{"compound": "trigonal Sr₂O₂H₂ICl", "space_group": "P3m1, no. 156", "method": "r²SCAN", "O–H nearest-neighbor distance [Å]": 0.97, "Sr–O nearest-neighbor distance [Å]": 2.51, "H–Cl nearest-neighbor distance [Å]": 2.85, "H–I nearest-neighbor distance [Å]": 3.07}
{"compound": "HgCdNiF6", "space_group": "P-31c", "method": "r2SCAN+U", "Ni–F nearest-neighbor distance [Å]": 2.01, "Cd–F nearest-neighbor distance [Å]": 2.25, "Hg–F nearest-neighbor distance [Å]": 2.30}
{"compound": "tetragonal In₂AgNb", "space_group": "P4/mmm, no. 123", "method": "r²SCAN", "Ag–In nearest-neighbor distance [Å]": 2.98, "Nb–In nearest-neighbor distance [Å]": 2.98}
{"compound": "monoclinic Li₁₁GeAs₅", "space_group": "Cm, no. 8", "method": "r²SCAN", "Ge–As nearest-neighbor distance [Å]": 2.42, "Li–As nearest-neighbor distance [Å]": 2.47, "distance between nearest lithium atoms [Å]": 2.59}
{"compound": "triclinic CaSe₄Br₆", "space_group": "P-1, no. 2", "method": "r2SCAN+rVV10", "distance between nearest selenium atoms [Å]": 2.37, "Se–Br nearest-neighbor distance [Å]": 2.56, "Ca–Br nearest-neighbor distance [Å]": 2.81}
{"compound": "Ti11PdP8", "space_group": "Pbam", "method": "r²SCAN", "Ti–P nearest-neighbor distance [Å]": 2.42, "Pd–P nearest-neighbor distance [Å]": 2.46}
{"compound": "PdAgAu2", "space_group": "P4/mmm", "method": "r²SCAN", "distance between nearest gold atoms [Å]": 2.87, "Pd–Ag nearest-neighbor distance [Å]": 2.87}
{"compound": "trigonal NpPdPbO₆", "space_group": "P-31c, no. 163", "method": "r²SCAN", "Pd–O nearest-neighbor distance [Å]": 2.01, "Np–O nearest-neighbor distance [Å]": 2.07, "Pb–O nearest-neighbor distance [Å]": 2.51}
{"compound": "monoclinic K₄Fe₄P₅O₂₀", "space_group": "Cc, no. 9", "method": "r2SCAN+U", "P–O nearest-neighbor distance [Å]": 1.51, "Fe–O nearest-neighbor distance [Å]": 1.90, "K–O nearest-neighbor distance [Å]": 2.68}
{"compound": "Rb3Sc2CrTe6", "space_group": "C2/m", "method": "r2SCAN+rVV10", "Cr–Te nearest-neighbor distance [Å]": 2.82, "Sc–Te nearest-neighbor distance [Å]": 2.95, "Rb–Te nearest-neighbor distance [Å]": 3.56}
{"compound": "tetragonal Sn₄IrRh", "space_group": "P4/mmm, no. 123", "method": "r²SCAN", "Rh–Sn nearest-neighbor distance [Å]": 2.75, "Ir–Sn nearest-neighbor distance [Å]": 2.76}
{"compound": "orthorhombic In₄Ni₄La₃", "space_group": "Immm, no. 71", "method": "r²SCAN", "Ni–In nearest-neighbor distance [Å]": 2.67, "La–Ni nearest-neighbor distance [Å]": 3.06}
{"compound": "tetragonal Fe₂TaTi", "space_group": "P4/mmm, no. 123", "method": "r²SCAN", "Ti–Fe nearest-neighbor distance [Å]": 2.61, "Ta–Fe nearest-neighbor distance [Å]": 2.62}
{"compound": "monoclinic PuCu₂Ra₂S₅", "space_group": "C2/m, no. 12", "method": "r2SCAN+rVV10", "Cu–S nearest-neighbor distance [Å]": 2.30, "Pu–S nearest-neighbor distance [Å]": 2.68, "Ra–S nearest-neighbor distance [Å]": 3.14}
{"compound": "tetragonal La₂Sb₂TeS", "space_group": "P4mm, no. 99", "method": "r2SCAN+rVV10", "distance between nearest antimony atoms [Å]": 3.03, "La–S nearest-neighbor distance [Å]": 3.11, "La–Te nearest-neighbor distance [Å]": 3.14}
{"compound": "triclinic C₁₄H₁₈CoN₁₂O₈", "space_group": "P-1, no. 2", "method": "r2SCAN+rVV10", "O–H nearest-neighbor distance [Å]": 0.97, "C–H nearest-neighbor distance [Å]": 1.08, "C–O nearest-neighbor distance [Å]": 1.26, "distance between nearest nitrogen atoms [Å]": 1.31, "C–N nearest-neighbor distance [Å]": 1.33, "Co–O nearest-neighbor distance [Å]": 2.06}
{"compound": "NaSnBr3", "space_group": "Cmc21", "method": "r2SCAN+rVV10", "Sn–Br nearest-neighbor distance [Å]": 2.71, "Na–Br nearest-neighbor distance [Å]": 2.90}
{"compound": "KCdPdCl6", "space_group": "C2", "method": "r2SCAN+rVV10", "Pd–Cl nearest-neighbor distance [Å]": 2.33, "Cd–Cl nearest-neighbor distance [Å]": 2.55, "K–Cl nearest-neighbor distance [Å]": 3.07}
{"compound": "tetragonal CsBrCl", "space_group": "I4/mmm, no. 139", "method": "r2SCAN+rVV10", "distance between nearest bromine atoms [Å]": 2.45, "Br–Cl nearest-neighbor distance [Å]": 2.82, "Cs–Cl nearest-neighbor distance [Å]": 3.41}
{"compound": "tetragonal InYLa₆", "space_group": "P4/mmm, no. 123", "method": "r²SCAN", "La–In nearest-neighbor distance [Å]": 3.62, "distance between nearest lanthanum atoms [Å]": 3.62, "La–Y nearest-neighbor distance [Å]": 3.66}
{"compound": "orthorhombic MoW", "space_group": "Imma, no. 74", "method": "r²SCAN", "W–Mo nearest-neighbor distance [Å]": 2.74}
{"compound": "orthorhombic TiCs₃F₆", "space_group": "Immm, no. 71", "method": "r2SCAN+U", "Ti–F nearest-neighbor distance [Å]": 1.97, "Cs–F nearest-neighbor distance [Å]": 2.80}
{"compound": "Ti2Zn2Ga", "space_group": "Cmmm", "method": "r²SCAN", "distance between nearest zinc atoms [Å]": 2.60, "distance between nearest gallium atoms [Å]": 2.76, "distance between nearest titanium atoms [Å]": 2.76}
{"compound": "monoclinic HoSmTl₂S₄", "space_group": "P2/m, no. 10", "method": "r2SCAN+rVV10", "Ho–S nearest-neighbor distance [Å]": 2.74, "Sm–S nearest-neighbor distance [Å]": 2.79, "Tl–S nearest-neighbor distance [Å]": 3.19}
{"compound": "Li2CaZrSe4", "space_group": "P2/m", "method": "r²SCAN", "Zr–Se nearest-neighbor distance [Å]": 2.68, "Li–Se nearest-neighbor distance [Å]": 2.72, "Ca–Se nearest-neighbor distance [Å]": 2.88}
{"compound": "monoclinic PdCu₃Tl₂F₁₂", "space_group": "C2, no. 5", "method": "r2SCAN+U", "Cu–F nearest-neighbor distance [Å]": 1.90, "Pd–F nearest-neighbor distance [Å]": 1.92, "Tl–F nearest-neighbor distance [Å]": 2.77}
{"compound": "orthorhombic Bi₂Ca₅As₂", "space_group": "Cmce, no. 64", "method": "r2SCAN+rVV10", "Ca–As nearest-neighbor distance [Å]": 2.88, "Ca–Bi nearest-neighbor distance [Å]": 3.17}
{"compound": "tetragonal Ir₃MnY₂Ge₄", "space_group": "P-4m2, no. 115", "method": "r²SCAN", "Ir–Ge nearest-neighbor distance [Å]": 2.43, "Mn–Ge nearest-neighbor distance [Å]": 2.53, "Y–Ge nearest-neighbor distance [Å]": 3.16}
{"compound": "monoclinic RhY₆S₅", "space_group": "C2/m, no. 12", "method": "r²SCAN", "Y–Rh nearest-neighbor distance [Å]": 2.74, "Y–S nearest-neighbor distance [Å]": 2.79}
{"compound": "rhombohedral WZr₄C₅", "space_group": "R-3m, no. 166", "method": "r²SCAN", "W–C nearest-neighbor distance [Å]": 2.23, "Zr–C nearest-neighbor distance [Å]": 2.33}
{"compound": "trigonal FeCoNaF₆", "space_group": "P-31c, no. 163", "method": "r2SCAN+U", "Fe–F nearest-neighbor distance [Å]": 1.95, "Co–F nearest-neighbor distance [Å]": 2.05, "Na–F nearest-neighbor distance [Å]": 2.31}
{"compound": "orthorhombic Sn₂Ir₂Sr₃", "space_group": "Pbcm, no. 57", "method": "r²SCAN", "Ir–Sn nearest-neighbor distance [Å]": 2.70, "Sr–Ir nearest-neighbor distance [Å]": 3.05, "Sr–Sn nearest-neighbor distance [Å]": 3.23}